According to r²SCAN, a Ga atom (bonded to 5 O; 3.80 Å from the defect) at interstitial H (charge -1; as H on metal; nearest metals Ga at 1.7 Å, Ga at 1.9 Å, Ga at 2.7 Å, Ga at 3.3 Å and Ga at 3.4 Å) in amorphous Ga-Zn oxide (Ga:Zn = 5:1) (remark: such values missed their lab check; a learned potential made the glass; usually not the lowest form at this charge) has a quadrupole coupling C_Q of ⁷¹Ga of -23.4 MHz and a field-gradient asymmetry η of 0.56.
According to PBEsol at r2SCAN's lattice, a pair made of a N-on-O substitution and a Zn-on-Ga substitution in monoclinic Ga2O3 (charge +3, at a 4-fold site of Ga and a 3-fold site of O, C1 but nearly Cs symmetry, local vibrational mode: the highest of 2) (remark: its lab check passed, but had no case like this) has a harmonic wavenumber of 1008 cm-1.
According to ωB97M-V//ωB97X-D3(BJ), the reactant complex of the gas-phase protolysis Hf(OH)F3 + H2O → Hf(OH)2F2 + HF (singlet) (remark: not checked against measurements) has an enthalpy at 298 K relative to the separated reactants of -68.7 kJ/mol.
At the RPBE ΔSCF on r2SCAN+rVV10 geometries level, an N atom (in C8H23N2Si; bonded to H, 2 C and Si) of reacted SiH2(NEt2)2 (turned into C8H23N2Si (with H from the slab, on Ru)) on Ru(0001) with 1 ML of H in fcc sites (at a coverage of 0.63/nm²) (remark: not checked against measurements; other products may be lower) shows a core-level N 1s binding-energy shift (relative to N bonded to 2 C and Si in gaseous SiH2(NEt2)2, after adding the adsorbate-free surface's work function) of 2.22 eV.
According to r2SCAN+rVV10//rev-vdW-DF2, the sublimation Hf2(C8H14NO2)2(OiPr)6(s) → Hf2(C8H14NO2)2(OiPr)6(g) (C8H14NO2 has SMILES COCCN=C(C)C=C(C)[O-]) (molecular crystal, space group P-1, 1 formula unit per primitive cell, hypothetical packing copied from the Zr analogue) (remark: the same calculation in rev-vdW-DF2 missed its lab check on differences between like compounds) has a static sublimation energy (no vibrations) of 206.1 kJ/mol and a sublimation enthalpy at 298 K of 203.3 kJ/mol.
At the r2SCAN-D4/SMD//B3LYP-D4 level, the aqueous cleavage of the Si-O bond of Si-OH at a bridgehead of the cage Si(OSiH2O)3SiH (a cluster model of SiO2) by water (alternative associative route rather than the lowest found, in neat water with 3 additional explicit waters) (remark: this method missed its lab check) shows a Gibbs energy barrier at 25 °C (largest rise from the reactants or any minimum reached first) of 74.3 kJ/mol.
According to HSE06-D3(BJ)//r2SCAN+rVV10 with a ωB97M-V cluster correction, the reaction O-H* + ScCp3 → O-Sc(C5H5)2* + CpH (first ligand exchange) on α-cristobalite SiO2(101) with 4.9 single silanols per nm² (1.63 nm² cell) (remark: r2SCAN+rVV10 missed its lab check on barriers) has an activation barrier (from the adsorbed state) of 0.40 eV, a transition-state energy (relative to the separated reactants) of -0.87 eV, a reverse barrier (from the adsorbed products) of 0.95 eV and an overall barrier (largest rise from any state to a later one, desorption included) of 0.61 eV.
According to PBE0-D3(BJ)//ωB97X-D3(BJ), the gas-phase ion-pair formation e⁻ + CoCp(C4H6) → Co(C4H6)⁺ + Cp⁻ + e⁻ (ligand: butadiene) (remark: not checked against measurements) has a thermochemical threshold energy at 0 K of 8.33 eV.
According to r2SCAN+rVV10, one Se atom on free-standing monolayer 1H-MoS2 with O in place of one S of the upper face (at the transition state for permeation) (remark: bonds of the sheet break open; new bonds form within the sheet) has a harmonic wavenumber of the guest with the sheet held still (highest mode) of 300 cm-1 and a harmonic wavenumber of the guest with the sheet held still (2nd highest mode) of 147 cm-1.
At the r2SCAN+rVV10 level, the reaction Co(acnac)* + Hacnac(g) → Co(acnac)2* + H* (on O) (acnac = 4-iminopent-2-en-2-olate) at a top Co atom (originally bonded to 5 O) on clean CoO(100) (1.42 nm² slab cell) (remark: not checked against measurements; another spin state is close in energy) shows a reaction energy of the ligand's uptake of -1.88 eV.
According to rev-vdW-DF2, Co_4 on β-Si3N4(10-10) (4.5 NH2 nm⁻² and 4.5 NH nm⁻²) (lowest-energy isomer identified, without surface reaction) (remark: the same calculation in r2SCAN+rVV10 missed its lab check; may include a change of the surface itself; the flat form isn't level) has a binding energy per atom against isolated adatoms (positive if bound) of 1.75 eV, an energy per atom relative to the bulk metal of 2.25 eV, a binding energy per atom against free atoms (positive if bound) of 2.92 eV and an energy to split into adsorbed clusters of 2 and 2 atoms of 2.66 eV.
According to BEEF-vdW on rev-vdW-DF2 geometries, an ordered monolayer of the phosphonic acid C2H7O3P (R-PO(OH)2 → RPO3H* + ½ H2, R = ethyl) on bare Ir(111) (3.93 molecules per nm², 1 per cell) (remark: not checked against measurements; a thicker slab probably binds a little more strongly) has a reaction energy per molecule (from the uncoated surface and the gas, negative if favourable) of -0.90 eV.
At the DD-PBE0 on HSE06 geometries level, a pair made of a Sc-on-Al substitution and a vacancy on the Al sublattice in wurtzite AlN (charge 0, spin 3/2, about Cs symmetry, nucleus: N with 3 Al at 1.88 to 1.91 Å, 3.5 Å from the atom with the most spin) shows an isotropic ¹⁴N hyperfine coupling a of 9.96 MHz, an axial ¹⁴N hyperfine coupling b (A∥ = a + 2b) of 11.0 MHz, a quadrupole coupling eQVzz/h of ¹⁴N of 4.65 MHz and a net spin on the atom (in its Voronoi cell) of 0.722 electrons.
According to r2SCAN+rVV10, F-covered Nb(110) at a coverage of 13.0 F atoms/nm², starting from the clean surface (0.92 nm² slab cell) (remark: this method missed its lab check on level shifts) has a work function of 5.04 eV and a change in work function from the unmodified surface of 0.35 eV.
At the LAK on r2SCAN geometries level, an O atom (bonded to 2 Ga; to 1 In and 2 Ga without the defect; 3.71 Å from the defect) at an O vacancy holding two H (charge 0; as two H on metals; the missing O was bonded to 2 In and 1 Ga; nearest metals Ga at 1.9 Å, Ga at 2.7 Å, In at 2.9 Å, Ga at 3.2 Å and In at 3.3 Å) in amorphous indium gallium oxide with an atomic In:Ga ratio of 1:2 (remark: such values missed their lab check; a learned potential made the glass) shows a quadrupole coupling C_Q of ¹⁷O of 3.69 MHz.
According to optB88-vdW//rev-vdW-DF2, the reaction MoO2I2(g) + 2 NH3(g) → Mo(s) + H2(g) + I2(g) + N2(g) + 2 H2O(g) (remark: this method missed its lab check, putting depositions too far uphill) has an electronic reaction energy of 2.41 eV, a reaction free energy with each gas at 1 bar (200 °C) of 0.99 eV, a reaction free energy with each gas at 1 bar (300 °C) of 0.75 eV and a reaction free energy with each gas at 1 bar (400 °C) of 0.51 eV.
At the HSE06 ΔSCF level, a C atom (bonded to 1 H at 1.09 Å and 3 Si at 1.98 to 2.02 Å; 4.5 Å from the defect's centre; 0.5 Å into the amorphous SiO2 from the interface at the Si face (0001) of 4H-SiC) at an O vacancy with added 2 H (charge 0; 1.3 Å into the amorphous SiO2 from the interface at the Si face (0001) of 4H-SiC) in a stack of nitrided SiO2 on the polar faces of 4H-SiC (remark: atoms' shifts narrowly missed their lab check; one small model of the interface; includes this model's interface dipole) shows a core-level C 1s binding-energy shift (relative to the mean line inside the 4H-SiC without the defect) of 0.49 eV.
According to BEEF-vdW on rev-vdW-DF2 geometries, an ordered monolayer of the thiol C18H38S (R-SH → RS* + ½ H2, R = octadecyl) on bare WC(0001), ending in W (3.9 molecules/nm², 2 per cell) (remark: not checked against measurements) has a reaction energy per molecule (from the uncoated surface and the gas, negative if favourable) of -3.21 eV and a work function of the uncoated surface of 5.11 eV.
At the r2SCAN + T-matrix and Boltzmann transport level, a Fe interstitial in MgO [Fm-3m, no. 225] (defect charge +3, spin moment 5 μB, concentration 1·10²⁰ cm⁻³, neglecting scattering by free electrons and holes) (remark: this method missed its lab check on dopants that give free carriers; the defect's scattering is probably a little low; leaves out scattering by the defect's spin or reorientation) shows a lattice thermal conductivity at 200 K of 39.3 W/(m K), a lattice thermal conductivity at 400 K of 24.2 W/(m K) and a lattice thermal conductivity at 600 K of 17.3 W/(m K).
According to rev-vdW-DF2 with HSE06 band edges, Te on Se's site in γ-InSe [R3m] (on the 3a site with 3 In neighbours at a mean 2.65 Å, with the pure elements as reservoirs) (remark: not checked against measurements) has a formation energy with Fermi level in mid gap of 0.51 eV and a most stable charge with Fermi level in mid gap of 0.00 e.
At the PBEsol level, GB diffusion of Mg in the Σ5 (310)[001] symmetric tilt GB of fcc Al (remark: the same calculation in r2SCAN missed its lab check) shows an energy of the substitutional Mg above the most stable state of Mg there of 0.00 eV, an energy of the pair of substitutional Mg and a vacancy on Al sites above the most stable state of Mg there of 0.61 eV and an energy of the Mg interstitial or interstitialcy above the most stable state of Mg there of 0.37 eV.
According to RPBE//rev-vdW-DF2, the reaction Al(EtCp)Cl* → AlCl* + (EtCp)* on Al-terminated Ni2Al3(10-11) (remark: DFT didn't follow the whole path) has an activation barrier from the adsorbed reactant of 0.45 eV.
At the HSE06 level, a pair made of a Ga substitutional and an O interstitial in diamond-cubic Ge [Fd-3m, no. 227] (at the measured lattice, charge -1, C1 but nearly Cs symmetry, local vibrational mode: the highest of 2, an asymmetric Ge-O-Ge stretch) shows a harmonic wavenumber (64-site cell, one k-point) of 842 cm-1.
At the r²SCAN level, near-interface N vacancy in Si3N4/GaN(1-100) (a-Si3N4, distance to interface 2: 3.5 Å, site coordination: 3 Si, EF = E_VBM(GaN), reference: N2 molecule) (remark: one site in one model; not checked against measurements) shows a formation energy (charge +1) of 1.96 eV and a formation energy (charge 0) of 4.87 eV.